Simulation summary

Ru5IrNi3 [P31m] was studied in PBEsol+DMFT, where its largest long-lived d-shell local moment in the paramagnetic state equals 0.184 μ_B, its max. d-shell μ_inst equals 1.583 μ_B and its mass enhancement m*/m equals 1.413.
Within HSE06, Cs2HfCl4Br2 [I4/mmm] is found to have a heat of formation of -2.09 eV per atom.
Within LDA, InGaS2 [R3m] (+1% uniaxial strain along [0001]) is found to have a total energy per atom referenced to zero strain of 0.250 meV atom⁻¹ and a uniaxial stress (+ tensile, − compressive) of 0.328 GPa.
germyl chloride [Cmc21] (under an applied pressure of 1.5 GPa) was studied in HSE06+D3, where its theoretical VBM–CBM gap equals 6.01 eV.
ordered Cd0.25Zn0.75Se0.25Te0.5S0.25 [Pm] was studied in PET-MAD-S 1.6 (machine-learned potential), where its transverse elastic wave velocity in the polycrystal equals 2.055 km/s and its θ_D from the mean sound velocity equals 230.3 K.
Ca2CdI6 [P-31m] was studied in rVV10, where its average volume per atom equals 38.8 Å^3/atom.
Within HSE06, nickel titanium [Pmma] (constrained to the TiPd lattice) (remark: without LO-TO splitting) is found to have a top zone-centre optical mode of 189 cm-1.
Within HSE06, Hf3Zn2In [P4/mmm] is found to have a heat of formation of -0.15 eV per atom.